DFT results

Compound; Space group; Case; Theory; Remark; Result
niobium phosphide (NbP); I4_1md, no. 109; freestanding 1.09-nm-thick (112)-oriented thin film, asymmetric slab of 10 atomic layers, ordered Cl adlayer of 3.4 atoms/nm² on the Nb-terminated top surface, T = 300 K, transport along [11-1]; RPBE on rescaled r²SCAN geometries; "not checked against measurements; functionals differ widely on its moments"; "ballistic conductance per width (Fermi level shifted by -0.2 eV) 1.91 G₀/nm; ballistic conductance per width (Fermi level shifted by -0.1 eV) 2.21 G₀/nm; ballistic conductance per width (Fermi level shifted by +0.1 eV) 2.31 G₀/nm; ballistic conductance per width (Fermi level shifted by +0.2 eV) 2.96 G₀/nm"
Al2Sc; Fd-3m; free-standing 1.53 nm thick (111) film, 13 atomic layers, both faces Al-terminated and cut 1.64 Å above the next Sc layer, 300 K, current along [10-1]; r2SCAN meta-GGA; not checked against measurements; "ballistic conductance per width (Fermi level shifted by -0.2 eV) 10.5 G₀/nm; ballistic conductance per width (Fermi level shifted by -0.1 eV) 8.98 G₀/nm; ballistic conductance per width (Fermi level shifted by +0.1 eV) 8.14 G₀/nm; ballistic conductance per width (Fermi level shifted by +0.2 eV) 6.93 G₀/nm"
Pd2Al3; P-3m1, no. 164; freestanding 3-nm-thick (10-10)-oriented thin film, 25 atomic layers, Al-terminated on both sides, T = 300 K, transport along [0001]; RPBE on rescaled r²SCAN geometries; not checked against measurements; "ballistic conductance per width (Fermi level shifted by -0.2 eV) 14.7 G₀/nm; ballistic conductance per width (Fermi level shifted by -0.1 eV) 13.6 G₀/nm; ballistic conductance per width (Fermi level shifted by +0.1 eV) 13.5 G₀/nm; ballistic conductance per width (Fermi level shifted by +0.2 eV) 13.6 G₀/nm"
titanium disilicide (TiSi2); Fddd, no. 70; freestanding 1.24-nm-thick (010)-oriented thin film, at 300 K with current in the [10-1] direction, ordered nitrogen adatoms on the upper surface at 4.9 per nm², 18 atomic planes, both surfaces ending in silicon and cut 0.72 Å above the nearest underlying titanium plane, axes a, b, c in order of increasing length; RPBE on rescaled r²SCAN geometries; "not checked against measurements; partly reconstructed from the ideal cut"; "ballistic conductance per width (Fermi level shifted by -0.2 eV) 6.05 G₀/nm; ballistic conductance per width (Fermi level shifted by -0.1 eV) 5.67 G₀/nm; ballistic conductance per width (Fermi level shifted by +0.1 eV) 5.85 G₀/nm; ballistic conductance per width (Fermi level shifted by +0.2 eV) 6.12 G₀/nm"
copper (Cu); Fm-3m, no. 225; freestanding 1.24-nm-thick (111)-oriented thin film, 6-atomic-layer slab, ordered Cl adsorption on the top side at a coverage of 9 × 10¹⁴ atoms/cm², conduction along [10-1] at 300 K; r2SCAN meta-GGA; "not checked against measurements; the adsorbed atoms are so close that they probably repel and overlap"; "ballistic conductance per width 16.3 G₀/nm; ballistic conductance per cross-sectional area 1.02 ×10¹⁵ S/m²; ratio to the bulk's ballistic conductance per area 0.868; ratio to the bulk's conductivity (at the same constant relaxation time) 0.674; ratio to the clean film's ballistic conductance (along the same crystal direction) 0.844"
vanadium disilicide (VSi2); P6_222, no. 180; freestanding 1.13-nm-thick (10-10)-oriented thin film, atomic layers: 17, termination: Si on both faces, as-cut spacing to next Si layer: 0.64 Å, temperature: 300 K, transport direction: [1-210]; RPBE on rescaled r²SCAN geometries; "not checked against measurements; functionals differ widely on its moments"; "ballistic conductance per width (Fermi level shifted by -0.2 eV) 4.58 G₀/nm; ballistic conductance per width (Fermi level shifted by -0.1 eV) 4.27 G₀/nm; ballistic conductance per width (Fermi level shifted by +0.1 eV) 4.40 G₀/nm; ballistic conductance per width (Fermi level shifted by +0.2 eV) 4.72 G₀/nm"
molybdenum disilicide (MoSi2); I4/mmm, no. 139; freestanding 1.13-nm-thick (110)-oriented thin film, 5-atomic-layer slab, ordered Cl adsorption on the top side at a coverage of 5.6 × 10¹⁴ atoms/cm², conduction along [1-10] at 300 K; r2SCAN meta-GGA; not checked against measurements; "ballistic conductance per width 5.20 G₀/nm; ballistic conductance per cross-sectional area 0.356 ×10¹⁵ S/m²; ratio to the bulk's ballistic conductance per area 3.16; ratio to the bulk's conductivity (at the same constant relaxation time) 2.10; ratio to the clean film's ballistic conductance (along the same crystal direction) 0.932"
Ir; Fm-3m; free-standing 3.95 nm thick (110) film, 29 atomic layers, 300 K, current along [001]; PBEsol + non-self-consistent spin-orbit coupling on rescaled r²SCAN geometries; "not checked against measurements; a lower magnetic state may have been missed"; "ballistic conductance per width (Fermi level shifted by -0.2 eV) 51.9 G₀/nm; ballistic conductance per width (Fermi level shifted by -0.1 eV) 53.7 G₀/nm; ballistic conductance per width (Fermi level shifted by +0.1 eV) 57.0 G₀/nm; ballistic conductance per width (Fermi level shifted by +0.2 eV) 58.0 G₀/nm"